Simulation summary

PBEsol predicts that ZrCrN2 in P4/mmm has a net moment of 0.71 μB per atom.